Task: estimate the r2SCAN+rVV10 result for SnCrRbS4 (Pm).
Answer: shear modulus G 22 GPa and tensile modulus 57 GPa

Q: What does r2SCAN give for KC2O2N5 (P21/c)?
A: The high-frequency relative permittivity is 2.67, the lowest Γ-point optical vibrational wavenumber is 32 1/cm, the highest zone-centre vibrational frequency including the LO shift is 1642 1/cm and the mean polar phonon frequency is 98 1/cm.